crystal	space group	system	method	remark	work function [eV]
Bi2InY	#123	(110) surface, 5.9 Å thin film	DFT-LDA	-	4.2
CaGa2GePd	#107	(100) surface, 6.2 Å thin film	r²SCAN+SOC	-	4.0
MnNiS4	-	As_{S} (next to 1 Mn and 2 Ni) in a sheet, 1/24 substitution	r2SCAN meta-GGA	doubtful	5.9
Cr2GaC (chromium gallium carbide)	#166	(11-20) surface, 8.5 Å thin film	WC	-	3.9
As3BiPd4	#44	(010) surface, 6.0 Å thin film	HSE12s	-	5.1
WMo2CrN4	P-6m2	(11-20) surface, 4.2 Å film	DFT (PBEsol)	-	4.2
NO2Zr8	#164	(10-10) surface, 5.8 Å thin film	HSE06 hybrid DFT	-	3.1
AlAsB2P2	#119	(100) surface, 8.6 Å thin film	HSE06 hybrid DFT	doubtful	5.0
AlAsGaSb	#8	(010) surface, 8.0 Å thin film	r²SCAN+D3(BJ)	-	4.7
Ta2RuN3	P-62m	(10-10) surface, 13.3 Å film	WC	-	4.5
CSiV3	#62	(001) surface, 5.6 Å thin film	DFT (PBEsol)	-	4.2
CoNi2	Immm	(001) surface, 11.0 Å film	HISS	doubtful: the cells may be in different spin or electronic states, so their differences needn't come from the stated change	4.1
Ca2GeP2	Cmc21	(100) surface, 5.7 Å film	DFT (PBEsol)	-	3.4
CuC4N2H4Cl2	-	Cd_{Cu} in a sheet, 1/4 substitution	DFT-LDA	doubtful: the run may have ended in a false, metastable or unconverged electronic or spin state	5.3
Au4Mg3Y2	#164	(0001) surface, 9.5 Å thin film	r²SCAN+SOC	-	3.6
TaWN2	Cmc21	(010) surface, 8.7 Å film	HSE06 hybrid DFT	-	4.6
Ir5Mn	#65	(010) surface, 11.4 Å thin film	r2SCAN meta-GGA	doubtful	5.3
AlC2Nb4Si	#187	(11-20) surface, 7.8 Å thin film	MS1	-	3.7
TiVGe	P4/nmm	(001) surface, 21.0 Å film	DFT (PBEsol)	-	3.4
LuPb2	#139	(100) surface, 5.8 Å thin film	vdW-DF2	-	3.0
AlCu2Pt	#119	(100) surface, 7.5 Å thin film	DFT (PBEsol)	-	4.7
Pt2SnY2	#127	(100) surface, 7.6 Å thin film	DFT (PBEsol)	-	3.4
Co2Hf3Si4	#12	(110) surface, 14.2 Å thin film	v2-sregTM	-	3.9
Co2RuSc3Sn3	#189	(10-10) surface, 19.2 Å thin film	DFT (PBEsol)	-	4.1
Cs2NiRh2S4	-	(110)-cut slab, approximately 8 Å thick, indexed in the ordered unit cell, with O on the outermost S sites	r2SCAN meta-GGA	doubtful	2.4
AsCuSr	-	(11-20)-cut slab, approximately 8 Å thick, indexed in the ordered unit cell, with Bi on the outermost As sites	HISS	doubtful: this k-mesh is coarse for a metal	3.3
RhRu5Ta6	#12	(100) surface, 6.2 Å thin film	DFT (PBEsol)	-	4.7
YRh2B2C	I4/mmm	(100) surface, 9.4 Å film	rev-vdW-DF2	-	4.5
NbRu4Y3	#123	(110) surface, 9.3 Å thin film	DFT (PBEsol)	-	3.8
Cu2La	#141	(110) surface, 12.7 Å thin film	HSE06 hybrid DFT	-	3.0
AlGa2Ni3	#164	(10-10) surface, 10.5 Å thin film	DFT-LDA	-	4.9
CuIn4Y5	#123	(110) surface, 7.4 Å thin film	WC	-	3.2